Pt4NiAl2Co3 (Amm2, No. 38) was studied in PET-OMat-S (machine-learned potential), where its G_VRH equals 83.61 GPa, its Young's modulus (Voigt–Reuss–Hill average) equals 218.4 GPa, its maximum zone-centre vibrational frequency of the computational cell equals 313.8 cm⁻¹, its Poisson's ratio from the Hill-averaged bulk and shear moduli equals 0.306, its polycrystalline P-wave velocity equals 4.744 km s⁻¹ and its transverse sound velocity v_t of the polycrystalline aggregate equals 2.507 km s⁻¹.
A neutral Ga(In) center (site 3 of 3) in In3Ga4AsSb6 (P1, No. 1) (28-atom cell, from the pure elements) was studied in PET-OMAD-S (machine-learned potential), where its E_form equals -0.14 eV.
Within HSE12, Cl substituting for O (2-fold site) in Rb3NaW2O8 (P-3m1) (1 in 24) is found to have a calculated width of the largest electronic gap close to E_F of 3.165 eV, a calculated occupied-unoccupied gap of 2.843 eV and a net spin magnetisation per cell of 1 Bohr magnetons.
Within hybrid DFT (HSE06), a (100) slab of MnBiS2Br (C2/m, No. 12) (12.5 Å film) (remark: not the ground state) is found to have a surface energy of 0.33 J/m².
A neutral Pd(Ge) center (4-fold site) in La2Pd4InGe3 (P-4m2, No. 115) (30-atom cell) was studied in HSEsol, where its density of states within about 0.4 eV of the Fermi energy equals 0.508 states/eV per atom.
A (101) slab of tetragonal YNbO4 (14.0 Å film) was studied in hybrid DFT (HSE06), where its ionization potential (IP) equals 6.61 eV.
A (100) slab of CdHg3ZnTe5 (Imm2, No. 44) (9.1 Å film) was studied in DFT-PBEsol, where its ionization potential (IP) equals 4.96 eV.
Within MACE-MPA-0 (machine-learned potential), Pb3S2Se (P21/m) (remark: without LO-TO splitting) is found to have a top zone-centre optical mode of 189 cm⁻¹.
Within HSE12, the (001) surface of La4Zn2O (I4/mmm) (21.8 Å film) is found to have a calculated band-gap energy of 0.00 eV.
Within DFT (r2SCAN), the (0001) surface of La3Co3Bi (P63/m) (4.2 Å film) is found to have a surface energy of 0.92 J/m².
Within DFT (r2SCAN), a (10-10) slab of Ba2Ag3In6 (P-62m, No. 189) (7.4 Å film) is found to have a workfunction of 2.95 eV.
A (001) slab of LiCeSn2 (Cmcm, No. 63) (6.8 Å film) was studied in DFT-PBEsol, where its magnetization M equals 0.15 μ_B/atom.
Within DFT-PBEsol, BaCuAs (P-6m2, No. 187) is found to have a B_0 of 59 GPa.
Within hybrid DFT (HSE06), a neutral Vac(Na) center in NaAu3HfTe4 (P-43m, No. 215) (36-atom cell, from the pure elements) (remark: doubtful: it includes the strain energy of another functional's geometry) is found to have an E_form of 1.77 eV.
Within vdW-DF2, a nanosheet of LiSnBr3 (Cmc2_1, No. 36) (2 layers) is found to have a reciprocal of the direction-averaged inverse hole effective mass of 1.423 m0.
Within DFT (r2SCAN), a neutral Ca vacancy (14-fold site) in Ca3Mg7Ag4 (C2/m) (42-atom cell) is found to have a density of states within about 0.4 eV of the Fermi energy of 0.492 states/eV per atom.
A (10-11) slab of KSnF3 (R-3, No. 148) (10.7 Å film) was studied in hybrid DFT (HSE06), where its surface energy equals 0.23 J/m².
Within SCAN+rVV10, a (110) slab of InGaSSe (Pmn2_1, No. 31) (11.8 Å film) (remark: doubtful: the cells may differ in a second way, such as a distortion that only some of them made, so their differences needn't come from the stated change) is found to have an ionization potential (IP) of 5.66 eV.
Within HSE06+D3(BJ), a Ca(Ta) center in 2H-TaSe2 (P6_3/mmc, No. 194) (1 in 8) is found to have a density of states within about 0.4 eV of the Fermi energy of 0.433 states/eV per atom.
A Sn(In) center in CoCuIn (Cmcm, No. 63) (1 in 8) was studied in hybrid DFT (HSE06), where its density of states within about 0.4 eV of the Fermi energy equals 0.272 states/eV per atom, its net spin magnetisation per cell equals 0.013 Bohr magnetons and its maximum site-projected spin moment equals 1.954 Bohr magnetons.
Within DFT (r2SCAN), BaLaVO4 (Cmcm) is found to have a density of states within about 0.4 eV of the Fermi energy of 0.245 states/eV per atom, a spin polarisation of the electronic states near the Fermi level of 98.80 % and a maximum site-projected spin moment of 1.551 Bohr magnetons.
Rb2InGaAs2O (Cm, No. 8) was studied in DD-RSH-CAM, where its calculated band-gap energy equals 1.84 eV.
Within DFT (r2SCAN), Li3VOF5 (P1, No. 1) is found to have a maximum site-projected spin moment of 0.803 Bohr magnetons.
Ga2AlN2P (P6_3mc, No. 186) was studied in DFT-PBEsol, where its B_0 equals 136 GPa.